Simulation summary

With r2SCAN+U, we obtain for Mn2P5O16 in P2/c an average volume per atom of 13 Å³/atom.
With DFT (r2SCAN), we obtain for CdAu2Ce in Fm-3m an average volume per atom of 22 Å³/atom.
Calculations on C10H8O6Zn in C2/c with r2SCAN+rVV10 yield an average volume per atom of 10 Å³/atom.
Calculations on ZrLaS3 in Cmcm with DFT (r2SCAN) yield an average volume per atom of 22 Å³/atom.